compound  space group  system  functional  remark  result
MoRh2  Pnma  (100) surface, 7.1 Å film  BEEF-vdW  -  density of states within about 0.2 eV of the Fermi level 1.202 states/eV per atom
V6Mo  -  (100) film, about 9 Å thick ({332} on the underlying cubic axes), with Ti for the outermost V  PBEsol  -  density of states within about 0.2 eV of the Fermi level 1.607 states/eV per atom
MoRu4Al3  I4/mmm  (100) surface, 4.2 Å film  PBEsol  -  density of states within about 0.2 eV of the Fermi level 1.301 states/eV per atom
Cu3Al4  R3m  (11-20) surface, 5.5 Å film  r2SCAN  doubtful: the cells may differ in a second way, such as a distortion that only some of them made, so their differences needn't come from the stated change  density of states within about 0.2 eV of the Fermi level 0.410 states/eV per atom
Pd8Sn  #139  -  vdW-DF-C09  -  density of states within about 0.2 eV of the Fermi level 1.035 states/eV per atom
Au8Ag3Al2  Cmmm  (010) surface, 22.4 Å film  PBEsol  -  density of states within about 0.2 eV of the Fermi level 0.330 states/eV per atom
Ge6SiC  Cm  (010) surface, 5.6 Å film  r2SCAN  -  density of states within about 0.2 eV of the Fermi level 0.290 states/eV per atom
(001) RhAl8 surface  #139  7.9 Å film  r2SCAN  doubtful  density of states within about 0.2 eV of the Fermi level 0.349 states/eV per atom
(110) PtAu3 surface  #47  9.3 Å film  TM  -  density of states within about 0.2 eV of the Fermi level 0.434 states/eV per atom
Mn3Co2  #15  -  PBEsol  -  density of states within about 0.2 eV of the Fermi level 1.351 states/eV per atom; shear modulus (Hill average) 167.5 GPa; Young's modulus (Hill average) 425.6 GPa; Poisson's ratio (Hill average) 0.271; longitudinal speed of sound in a polycrystal 7.561 km/s; transverse speed of sound in a polycrystal 4.240 km/s
Sc2RuCo  #225  -  HSE12s  -  density of states within about 0.2 eV of the Fermi level 0.462 states/eV per atom; mean Fermi velocity 6.927 10⁵ m/s
(10-10) MnSn surface  #191  12.3 Å film  HISS  -  density of states within about 0.2 eV of the Fermi level 0.316 states/eV per atom; spin polarisation near the Fermi level -23.50 %; largest spin moment on one atom 4.313 μB
(0001) Au2In3 surface  #194  19.9 Å film  r2SCAN+D3(BJ)  doubtful  density of states within about 0.2 eV of the Fermi level 0.415 states/eV per atom
ScAuGa  #194  -  PBEsol  -  density of states within about 0.2 eV of the Fermi level 0.684 states/eV per atom; shear modulus (Hill average) 52.09 GPa; Young's modulus (Hill average) 135.1 GPa; elastic constant C11 231.0 GPa; elastic constant C12 99.92 GPa; elastic constant C13 75.43 GPa
C54 TiSi2  #70  -  optB88-vdW  -  density of states within about 0.2 eV of the Fermi level 0.373 states/eV per atom
(11-20) La2GaAl2Ge surface  #187  4.3 Å film  r2SCAN+SOC  -  density of states within about 0.2 eV of the Fermi level 0.829 states/eV per atom
LaScZn2  P4/mmm  (110) surface, 9.7 Å film  r2SCAN+SOC  doubtful  density of states within about 0.2 eV of the Fermi level 1.035 states/eV per atom
NiAgZn4  C2/m  (100) surface, 17.2 Å film  r2SCAN+rVV10  doubtful  density of states within about 0.2 eV of the Fermi level 0.298 states/eV per atom
Sc3Pt2  -  (10-10) film, about 12 Å thick  HSE06  -  density of states within about 0.2 eV of the Fermi level 0.515 states/eV per atom
(001) ScZrTe surface  #129  7.9 Å film  vdW-DF  -  density of states within about 0.2 eV of the Fermi level 1.491 states/eV per atom
MgAgCu2  I4/mmm  (100) surface, 5.8 Å film  r2SCAN+SOC  -  density of states within about 0.2 eV of the Fermi level 0.338 states/eV per atom
Ta2WMo2  #42  -  optB88-vdW  -  density of states within about 0.2 eV of the Fermi level 0.567 states/eV per atom
(11-20) Mn6CN2 surface  #162  9.4 Å film  PBEsol  -  density of states within about 0.2 eV of the Fermi level 0.918 states/eV per atom; spin polarisation near the Fermi level 3.54 %; largest spin moment on one atom 2.717 μB
(11-20) Pd3Ge4 surface  #166  5.9 Å film  PBEsol  -  density of states within about 0.2 eV of the Fermi level 0.415 states/eV per atom
(110) SrCa2Al surface  #99  5.4 Å film  rMS-RPBEl  doubtful  density of states within about 0.2 eV of the Fermi level 0.857 states/eV per atom
Ni2In2Bi  #156  -  PBEsol  -  density of states within about 0.2 eV of the Fermi level 0.495 states/eV per atom
TaW  P-1  (010) surface, 10.5 Å film  r2SCAN  -  density of states within about 0.2 eV of the Fermi level 0.784 states/eV per atom
WRu2Ga  #123  -  WC  -  density of states within about 0.2 eV of the Fermi level 0.606 states/eV per atom; mean Fermi velocity 4.818 10⁵ m/s
CaPtPdGa5  #44  -  r2SCAN  -  density of states within about 0.2 eV of the Fermi level 0.268 states/eV per atom
(001) TiPdP surface  #62  7.3 Å film  HSE12s  -  density of states within about 0.2 eV of the Fermi level 0.470 states/eV per atom
(10-10) Sc4PtNi2Au surface  #166  3.9 Å film  r2SCAN+rVV10  -  density of states within about 0.2 eV of the Fermi level 0.841 states/eV per atom
Co2AgCu  R3m  (11-20) surface, 6.5 Å film  r2SCAN+rVV10  -  density of states within about 0.2 eV of the Fermi level 0.557 states/eV per atom; spin polarisation near the Fermi level -50.26 %; largest spin moment on one atom 2.118 μB